First-principles data

We ran r²SCAN+rVV10 on cubic VH2(111) on top of cubic Li3Sb(111) and found that its shortest nearest-neighbour distance across the interface is 1.80 Å and its interface dipole (ID) is 1.28 eV.

When TaN(10-10) [P-6m2] on top of monoclinic ZrO2(110) is calculated with r²SCAN+rVV10 (remark: this method failed a lab check: work of separation), the work of separation is 1.21 J/m².